Mg2Ir2Ge (P4/mbm) was studied in r2SCAN meta-GGA, where its unscreened free-carrier plasma energy ħω_p equals 4.66 eV, its minimum unscreened ħω_p over polarizations equals 3.47 eV, its lowest plasmon energy ħω_pl equals 14.45 eV, its total solar absorptance of an opaque surface equals 47 %, its visible light transmittance of a 10 nm film equals 25 % and its width of the hyperbolic region equals 0.64 eV. Within r2SCAN meta-GGA, V2CAs (P63/mmc) is found to have a real part of the dielectric function at 633 nm of -2.2 and an imaginary permittivity ε″ at 633 nm of 20. KTlRuO4 (P-1) was studied in r²SCAN+rVV10, where its DOS effective mass m_d* of the conduction band equals 11 m0, its effective density of states in the conduction band at 300 K equals 9.6e+20 per cm³, its energy separation to the next conduction band of the same spin equals 0.11 eV, its hole eff. mass equals 9.8 m0, its hole density-of-states effective mass equals 14 m0 and its effective density of states at the valence band edge at 300 K equals 1.4e+21 per cm³. BaInGe (P3m1) was studied in r2SCAN meta-GGA, where its color coordinate L* equals 70, its CIELAB a* equals 6, its colour coordinate b* equals -1 and its C*_ab equals 6. U2W2C3 (C2/m) was studied in r2SCAN meta-GGA, where its average U Bader charge equals 1.56 e, its average W Bader charge equals 0.92 e and its average C Bader charge equals -1.65 e. YCuSnTe3 (Cmcm) was studied in r²SCAN+rVV10, where its volume equals 28 Å3/atom. Ni14IrGe (Amm2) was studied in r2SCAN meta-GGA, where its Drude plasma frequency equals 3.78 eV, its root-mean-square Fermi velocity equals 2.36 ×10⁵ m/s, its interconnect figure of merit ρλ equals 10.5 ×10⁻¹⁶ Ω m², its smallest principal plasma frequency equals 3.49 eV, its maximum plasma energy ħω_p equals 4.18 eV and its ρλ along the most favorable axis equals 9.09 ×10⁻¹⁶ Ω m². Within r2SCAN meta-GGA, TaRh3Al2 (P4/mmm) is found to have a reflectivity for light of wavelength 450 nm of 47 %, a reflectivity for light of wavelength 550 nm of 56 %, a reflectivity for light of wavelength 633 nm of 53 % and a reflectivity for light of wavelength 650 nm of 54 %. FePd6Au2 (C2/m) was studied in r2SCAN meta-GGA, where its elastic constant C46 equals -2.4 GPa. C13H14F3NO3 (P21) was studied in r²SCAN+rVV10, where its average Bader volume of C equals 8.7 Å³, its average Bader volume of H equals 6.1 Å³, its average Bader volume of O equals 16.9 Å³, its average Bader volume of N equals 12.4 Å³ and its average Bader volume of F equals 14.8 Å³. Within r²SCAN+U, Lu2Co(SO4)2(TeO3)2 (P-1) is found to have a compression modulus of 45 GPa. CaFe2Sb2(PO4)6 (R-3) was studied in HSE06 hybrid DFT, where its computed minimum direct energy gap equals 4.45 eV and its computed E_gap with SO coupling equals 4.42 eV. Sc4MgPt5 (P4/mmm) was studied in r2SCAN meta-GGA, where its formation energy equals -1.2 eV/atom. Within r²SCAN+U, Mn3Cr2O8 (C2/m) is found to have a slope of ln(magnetic moment) vs. ln(volume) of 0.23 and an incompressibility K of 128 GPa. Ba4YU3O12 (C2/m) was studied in HSE06 hybrid DFT, where its computed electronic band gap equals 2.1 eV. Within r2SCAN meta-GGA, Ti2IrZn5 (Pbam) is found to have a Drude plasma frequency of 3.57 eV, a root-mean-square Fermi velocity of 3.81 ×10⁵ m/s, an interconnect figure of merit ρλ of 15.5 ×10⁻¹⁶ Ω m², a smallest principal plasma frequency of 2.00 eV, a maximum plasma energy ħω_p of 5.17 eV and a ρλ along the most favorable axis of 7.54 ×10⁻¹⁶ Ω m². Within r2SCAN meta-GGA, Fe2SnP (Pmmn) is found to have a resistivity–mean free path product along the worst axis of 26.6 ×10⁻¹⁶ Ω m². Within r2SCAN meta-GGA, BaPdPtAl2 (P4/nmm) is found to have a Ba 5p PDOS per atom integrated over occupied states of 5.9, a barium 5p band centre (filled states only, Fermi level at zero) of -13.29 eV, a Pd 4d PDOS per atom integrated over occupied states of 9.4, a palladium 4d band centre (filled states only, Fermi level at zero) of -3.52 eV, a Pt 5d PDOS per atom integrated over occupied states of 9.2 and a platinum 5d band centre (filled states only, Fermi level at zero) of -3.53 eV. Within r2SCAN meta-GGA, PdPt4Se8 (R-3m) is found to have a Drude plasma frequency of 2.72 eV, a root-mean-square Fermi velocity of 6.50 ×10⁵ m/s, an interconnect figure of merit ρλ of 45.7 ×10⁻¹⁶ Ω m², a smallest principal plasma frequency of 2.23 eV, a maximum plasma energy ħω_p of 2.93 eV and a ρλ along the most favorable axis of 40.1 ×10⁻¹⁶ Ω m². Within r2SCAN meta-GGA, Ca6Ag5Si (Cmmm) is found to have an imaginary dielectric function ε_2 (interband only) at 3 eV of 4.6 and an imaginary dielectric function ε_2 (interband only) at 5 eV of 3.7. The 193Ir Mössbauer spectrum of Sr2IrNbO6 (Fm-3m) was studied in r2SCAN meta-GGA, where its isomer shift at Ir nuclei with respect to a metallic Ir absorber equals -1.90 mm/s and its quadrupolar splitting for Ir equals 0.00 mm/s. Within r2SCAN meta-GGA, the 119Sn Mössbauer spectrum of Sr2Rh4AuSn3 (P-4m2) is found to have a site-averaged isomer shift δ_IS (CaSnO3 or SnO2 reference) of 1.77 mm/s. Mg30NiMnO32 (P4/mmm) was studied in r²SCAN+U, where its nickel site moment equals -1.69 μ_B and its manganese site moment equals 4.20 μ_B. Within r2SCAN meta-GGA, the 121Sb Mössbauer effect in Cu2V3Sb(PO4)6 (P1) is found to have a Sb IS vs. InSb of 10.14 mm/s, a quadrupolar coupling constant at the Sb nucleus of -1.16 mm/s, an antimony electric field gradient (V_zz) of 2.65 ×10²¹ V/m² and a quadrupole asymmetry parameter for antimony of 0.81. Mg4PdSn3 (P4/mmm) was studied in r2SCAN meta-GGA, where its imaginary dielectric function ε_2 (interband only) at 3 eV equals 11 and its imaginary dielectric function ε_2 (interband only) at 5 eV equals 3.5. Within r²SCAN+rVV10, K2AsBr5 (I4mm) is found to have a formation energy of -1.2 eV/atom. K3Ag2CdCl9 (P-3m1) was studied in HSE06 hybrid DFT, where its computed electronic band gap equals 0.0 eV. Within r2SCAN meta-GGA, La5Rh2Pt2 (Cmce) is found to have a rhodium electric field gradient (V_zz) of -7.44 ×10²¹ V/m² and a quadrupole asymmetry parameter for rhodium of 0.14. Within r2SCAN meta-GGA, Sr2CuAu4Ga3 (P-4m2) is found to have a strontium electric field gradient (V_zz) of -0.82 ×10²¹ V/m², a quadrupole asymmetry parameter for strontium of 0.47, a magnitude of the Sr quadrupole coupling constant of 6.04 MHz, a highest Sr NQR frequency of 0.989 MHz, a copper electric field gradient (V_zz) of 2.19 ×10²¹ V/m² and a quadrupole asymmetry parameter for copper of 0.00. Within r2SCAN meta-GGA, Pd5Zn2Si (Pbam) is found to have a volume of 14 Å3/atom. Within HSE06 hybrid DFT, K2NiF6 (Fm-3m) is found to have a computed minimum direct energy gap of 4.61 eV and a computed E_gap with SO coupling of 4.54 eV. Within r²SCAN+rVV10, C18H14FNO2 (P-1) is found to have a NN C–H separation of 1.08 Å, a NN C–O separation of 1.21 Å, a NN C–F separation of 1.36 Å, a d_NN(C–C) of 1.37 Å and a NN C–N separation of 1.39 Å.